Simulation summary

Crystal & Space group & Case & Theory & Remark & Result & observed \\
\hline
LiTaNb$_{2}$HO$_{3}$ & No. 123 & - & HSE06, intrinsic part, bands filled at 300 K & without its moments & σ$_{SH}$ (HSE06) -757 ħ/e S/cm; unconventional spin Hall conductivity (HSE06, spin polarisation along the spin flow) 182 ħ/e S/cm & - \\
In$_{2}$TiSe$_{5}$ & No. 12 & (11-2)-oriented surface & r²SCAN & - & surface energy 0.2 J/m^2 & - \\
spinel Ni$_{2}$GeO$_{4}$ & - & temperature: 300 & HSE06 & without scattering by spins & HSE06 BTE lattice thermal conductivity κ$_{L}$ in the best-conducting direction at 300 K 33.67 W/(m K); direction-averaged LTC in the isotopically pure limit at 300 K (phonon BTE at the HSE06 level) 34.73 W/(m K); lattice thermal conductivity along the a axis at 300 K from the Boltzmann transport equation with HSE06 33.67 W/(m K); BTE-calculated LTC along the b axis at 300 K using HSE06 33.67 W/(m K); κ$_{L}$ along c at 300 K (HSE06, phonon BTE) 33.67 W/(m K) & - \\
MnPd$_{5}$ & No. 65 & - & phonons alone in PBEsol, with the spins held in order, at 300 K & - & phonon-limited electrical resistivity at 300 K 9.33 micro-ohm cm; mean free path of conduction electrons at 300 K limited by lattice vibrations alone 15.3 nm & - \\
MgHfO$_{2}$ & No. 194 & - & PBEsol & - & V/N 10 Å3/atom & - \\
Au$_{2}$SbAsTe$_{2}$ & No. 4 & - & r2SCAN's bands fitted to HSE06's (with spin-orbit coupling) & - & HSE06+SOC band gap of the bands used 0.67 eV & - \\
TlAu$_{3}$S$_{2}$ & No. 164 & (0001)-oriented surface & PBEsol & perhaps lowered by a distortion & surface energy 0.2 J/m^2 & - \\
BeB4 & Pnma & - & r²SCAN & - & volumetric mass density 2.10 g cm⁻³; signed distance to the hull of all other phases (positive above) 190 meV atom⁻¹; cohesion energy 5.60 eV per atom; Fermi-level density of states 0.03 per eV per atom & BeB4 (tetragonal): density = 2.57 g/cm³ (300 K, pycnometric) \\
AlN & F-43m & (331) surface & r2SCAN+rVV10 & may be polar & surface energy 3.5 J/m^2 & - \\
Te5Se & I4/mmm & - & r2SCAN+rVV10 & - & bulk modulus K 58 GPa & - \\
SO$_{2}$Cl$_{2}$ & No. 43 & (010)-oriented surface & r2SCAN+rVV10 & - & surface energy 0.1 J/m^2 & - \\
Hf2MoO6 & P-1 & - & Boltzmann equation in r2SCAN+U & - & proportion of κ$_{lat}$ carried by intermode tunnelling at 300 K calculated with r2SCAN+U 2 %; mean relative phonon linewidth at 300 K (r2SCAN+U) 1.3 % & - \\
HoCuO$_{3}$ & No. 62 & - & r2SCAN+U & - & volumetric mass density 8.27 g cm⁻³; signed distance to the hull of all other phases (positive above) 62 meV atom⁻¹ & - \\
RuNOF3 & Aea2 & - & HSE06 & - & calculated band gap E$_{g}$ 3.3 eV & - \\
V$_{2}$FeNiGe$_{2}$ & No. 115 & - & r²SCAN & - & shear modulus 92 GPa; elastic modulus 237 GPa & - \\
Sn$_{2}$Sb$_{2}$Se$_{5}$ & No. 164 & carriers: electrons, per-atom: 0.05 & r²SCAN & - & r2SCAN superconducting T$_{c}$ for n-type doping of 0.05 electrons/atom 3.3 K; anisotropic T$_{c}$ at a doping of 0.05 electrons per atom (r2SCAN) 3.5 K; r2SCAN electron-phonon coupling constant λ at a doping of 0.05 electrons per atom 0.78; ω$_{log}$ (r2SCAN, electron doping of 0.05 e/atom) 6.8 meV & - \\